bare Cu2O(111), surface Cu atom (bonded to O, and to F of the adsorbate; 0.7 Å below the adsorbate-free surface's top heavy atom) beside reacted HF (split into F (on Cu) and H (on O)), coverage 0.81 per nm²; PBEsol ΔSCF on r²SCAN+rVV10 geometries (remark: its lab check passed, but had no case like this; another termination may be more stable; the surface is metastable, as it has a lower form; includes a rearrangement of the slab; other products may be lower; less sure for a transition metal in a compound); Cu 2p3/2 CLS relative to the substrate component: -0.02 eV